DFT results

RPBE//r2SCAN+rVV10 predicts that the reaction O-Mn(C5H5)* + N2H4 → O-Mn(NHNH2)* + CpH (co-reactant's ligand exchange; following O-H* + MnCp2 → O-Mn(C5H5)* + CpH; the grafted Mn is bonded to one O and one OH of the surface) on α-cristobalite SiO2(101) with 4.9 Q3 silanols (single Si-OH) per nm² (1.63 nm² surface cell) (remark: r2SCAN+rVV10 missed its lab check on barriers; the reference surface isn't in its lowest form) has an activation barrier (from the adsorbed state) of 0.83 eV and a transition-state energy (relative to the separated reactants) of 0.55 eV.
rev-vdW-DF2 predicts that loss of one H atom from adsorbed CHOH to the surface, forming COH* and H*, on Al-terminated NiAl(100) has a C-H distance in the transition state (breaking bond) of 1.79 Å, a magnitude of the transition state's imaginary frequency (rigid slab) of 827 cm-1, a net Bader charge on the adsorbate in the transition state of -1.60 e and a zero-point correction to the forward barrier of -0.16 eV.